Simulation summary

We ran DFT-r2SCAN on Hf2MnFe in Fm-3m and found that its interband ε2 (0.5 eV) is 27, its interband ε2 (0.75 eV) is 36, its interband ε2 (1 eV) is 20, its interband ε2 (1.25 eV) is 15, its interband ε2 (1.5 eV) is 13 and its interband ε2 (2 eV) is 8.0.
We ran DFT-r2SCAN on the Ba-In-Sn compound BaInSn₄ in F4̄3m, cubic and found that its interband ε2 (0.5 eV) is 177, its interband ε2 (0.75 eV) is 147, its interband ε2 (1 eV) is 66, its interband ε2 (1.25 eV) is 55, its interband ε2 (1.5 eV) is 36 and its interband ε2 (2 eV) is 22.
We ran DFT-r2SCAN on Ta4ZnGa in P4/mcc and found that its interband ε2 (0.5 eV) is 39, its interband ε2 (0.75 eV) is 30, its interband ε2 (1 eV) is 29, its interband ε2 (1.25 eV) is 26, its interband ε2 (1.5 eV) is 23 and its interband ε2 (2 eV) is 22.
When Ba₃ScSb₂O₉ in P3̄m1, trigonal is calculated with DFT-r2SCAN, the interband ε2 (3 eV) is 0.71 and the interband ε2 (5 eV) is 1.0.
When WRh6Sb in P4/mmm is calculated with DFT-r2SCAN, the interband ε2 (0.5 eV) is 27, the interband ε2 (0.75 eV) is 27, the interband ε2 (1 eV) is 50, the interband ε2 (1.25 eV) is 53, the interband ε2 (1.5 eV) is 67 and the interband ε2 (2 eV) is 53.
We ran DFT-r2SCAN on the samarium scandium germanide SmScGe in I4/mmm, tetragonal and found that its interband ε2 (0.5 eV) is 20, its interband ε2 (0.75 eV) is 16, its interband ε2 (1 eV) is 15, its interband ε2 (1.25 eV) is 15, its interband ε2 (1.5 eV) is 17 and its interband ε2 (2 eV) is 20.
We ran DFT-r2SCAN on the Ni-Al compound Ni₂Al in C2/m, monoclinic and found that its interband ε2 (3 eV) is 8.4 and its interband ε2 (5 eV) is 12.
We ran DFT-r2SCAN on the Pt-Cu compound Pt₅Cu in C2/m, monoclinic and found that its interband ε2 (0.5 eV) is 171, its interband ε2 (0.75 eV) is 117, its interband ε2 (1 eV) is 61, its interband ε2 (1.25 eV) is 37, its interband ε2 (1.5 eV) is 29 and its interband ε2 (2 eV) is 19.
When the lanthanum platinum germanide LaPt₂Ge₂ in P2₁/m, monoclinic is calculated with DFT-r2SCAN, the interband ε2 (0.5 eV) is 60, the interband ε2 (0.75 eV) is 46, the interband ε2 (1 eV) is 32, the interband ε2 (1.25 eV) is 25, the interband ε2 (1.5 eV) is 18 and the interband ε2 (2 eV) is 13.
When the In-Sn compound In₂Sn in I4/mmm, tetragonal is calculated with DFT-r2SCAN, the interband ε2 (3 eV) is 5.3 and the interband ε2 (5 eV) is 1.2.
When the magnesium rhodium germanide MgRhGe₄ in I4/mcm, tetragonal is calculated with DFT-r2SCAN, the interband ε2 (3 eV) is 19 and the interband ε2 (5 eV) is 11.
When the barium silver arsenide BaAg₃As₂ in C2/m, monoclinic is calculated with DFT-r2SCAN, the interband ε2 (3 eV) is 12 and the interband ε2 (5 eV) is 8.0.